DFT results

Compound, Symmetry, System, Method, Result
In2Au2Co, P3m1, -, OFR2, electronic DOS in a window of about ±0.2 eV centered on the Fermi energy 0.600 states/eV per atom; spin polarisation in the vicinity of the Fermi level -37.27 %; largest on-site spin moment 1.268 μ_B
Ni2PdFeMn2, P3m1, -, PBEsol, electronic DOS in a window of about ±0.2 eV centered on the Fermi energy 1.161 states/eV per atom; spin polarisation in the vicinity of the Fermi level -19.08 %; largest on-site spin moment 3.299 μ_B
trichromium dicarbide, Cmcm, +1% biaxial strain in the (001) plane, HSE12, electronic DOS in a window of about ±0.2 eV centered on the Fermi energy 0.368 states/eV per atom
TiMgH6, R-3, -, WC, electronic DOS in a window of about ±0.2 eV centered on the Fermi energy 0.244 states/eV per atom
GaAuSTe, P3m1, -, r2SCAN+rVV10, electronic DOS in a window of about ±0.2 eV centered on the Fermi energy 0.346 states/eV per atom
MnNbO3, R-3, -, EV93, electronic DOS in a window of about ±0.2 eV centered on the Fermi energy 0.282 states/eV per atom; spin polarisation in the vicinity of the Fermi level -99.52 %; largest on-site spin moment 4.294 μ_B
Al2Cu2AgPt3, Pmmm, -, r2SCAN+rVV10, electronic DOS in a window of about ±0.2 eV centered on the Fermi energy 0.224 states/eV per atom
Zn4Co5Ta, P4/mmm, -, PBEsol+SOC, electronic DOS in a window of about ±0.2 eV centered on the Fermi energy 1.053 states/eV per atom; largest on-site spin moment 1.091 μ_B; maximum absolute local orbital moment 0.121 μ_B
Cd2Si, Fm-3m, -, PBEsol, electronic DOS in a window of about ±0.2 eV centered on the Fermi energy 0.232 states/eV per atom; ⟨v_F⟩ 9.240 10⁵ m/s
SnInCu, F-43m, +2% uniaxial strain along [100], LAK, electronic DOS in a window of about ±0.2 eV centered on the Fermi energy 0.319 states/eV per atom; ⟨v_F⟩ 11.48 10⁵ m/s
C15 W2Hf, Fd-3m, -, HISS, electronic DOS in a window of about ±0.2 eV centered on the Fermi energy 0.242 states/eV per atom
Co2CaGe2, I4/mmm, -, HISS, electronic DOS in a window of about ±0.2 eV centered on the Fermi energy 0.196 states/eV per atom
NbTiSb, P4/nmm, -, HSEsol+SOC, electronic DOS in a window of about ±0.2 eV centered on the Fermi energy 0.340 states/eV per atom; relative total energy (I4mm phase taken as zero) 20.26 meV atom⁻¹
InIr2Ta, P4/mmm, -, PBEsol, electronic DOS in a window of about ±0.2 eV centered on the Fermi energy 0.766 states/eV per atom; ⟨v_F⟩ 3.912 10⁵ m/s
TaMo2Si2C5, P3m1, -, LDA, electronic DOS in a window of about ±0.2 eV centered on the Fermi energy 0.551 states/eV per atom
D022 vanadium trialuminide, -, -1% biaxial strain in the (110) plane, PBEsol, "electronic DOS in a window of about ±0.2 eV centered on the Fermi energy 0.246 states/eV per atom; ⟨v_F⟩ 2.006 10⁵ m/s; energy difference ΔE with respect to the unstrained lattice 3.140 meV atom⁻¹; average in-plane normal stress (+ tensile, − compressive) -3.494 GPa"
CuCo, Pm-3m, -, HSEsol, electronic DOS in a window of about ±0.2 eV centered on the Fermi energy 0.440 states/eV per atom; spin polarisation in the vicinity of the Fermi level -50.09 %; largest on-site spin moment 2.167 μ_B
PbCo2Fe, Fm-3m, on the lattice of FeCo2Ga, r2SCAN, electronic DOS in a window of about ±0.2 eV centered on the Fermi energy 0.677 states/eV per atom; ⟨v_F⟩ 3.067 10⁵ m/s; spin polarisation in the vicinity of the Fermi level -61.02 %; G_VRH 107.6 GPa; Hill Young's modulus E_H 294.8 GPa; C11 451.9 GPa
Pd5AuIn4, P4/mmm, +1% biaxial strain in the (100) plane, PBEsol, "electronic DOS in a window of about ±0.2 eV centered on the Fermi energy 0.354 states/eV per atom; energy difference ΔE with respect to the unstrained lattice 0.220 meV atom⁻¹; average in-plane normal stress (+ tensile, − compressive) 0.501 GPa"
CrMoB2, Amm2, -, mBEEF, electronic DOS in a window of about ±0.2 eV centered on the Fermi energy 0.497 states/eV per atom; ⟨v_F⟩ 4.533 10⁵ m/s
NaCl-type americium monophosphide, -, -, PBEsol+SOC, electronic DOS in a window of about ±0.2 eV centered on the Fermi energy 2.115 states/eV per atom; largest on-site spin moment 5.629 μ_B; maximum absolute local orbital moment 1.161 μ_B
Nb2Hf2C3, C2/m, -, SCAN, electronic DOS in a window of about ±0.2 eV centered on the Fermi energy 0.292 states/eV per atom
Pt5W, Amm2, -, vdW-DF3-opt2, electronic DOS in a window of about ±0.2 eV centered on the Fermi energy 0.931 states/eV per atom
CuSe, R3m, -, rSCAN, electronic DOS in a window of about ±0.2 eV centered on the Fermi energy 0.774 states/eV per atom